First-principles data

Task: estimate the r2SCAN meta-GGA result for a neutral missing Si atom ($\mathrm{v_{Si}}$) (site 9 of 9) in GeSi$_9$ [Cm, no. 8] (30 atoms/cell).
Answer: calculated E$_{LUMO}$ − E$_{HOMO}$ 0.000 eV

Q: What does GFN1-xTB (tight binding) give for Te at the Se position ($\mathrm{Te_{Se}}$) in Mo$_2$S$_3$Se [P$\bar{3}$m1, no. 164] (site fraction 1/6) (remark: doubtful: it relaxed to a cell whose proportions differ from the given one's by over 8%)?
A: The calculated E$_{LUMO}$ − E$_{HOMO}$ is 0.192 eV.

Q: What does HSE06 hybrid DFT give for the neutral N self-interstitial ($\mathrm{N_{i}}$) in Ge$_3$Si$_3$N$_8$ [P$\bar{6}$, no. 174] (28 atoms/cell)?
A: The calculated E$_{LUMO}$ − E$_{HOMO}$ is 2.452 eV, the total spin moment per cell is 1 μ_B and the highest spin moment of any atom is 0.365 μ_B.

Task: estimate the PBEsol+D3(BJ) result for Se substituting for As (site 2 of 2) in In2Ga5P5As2 [R3m] (16.7% Se).
Answer: calculated E$_{LUMO}$ − E$_{HOMO}$ 0.000 eV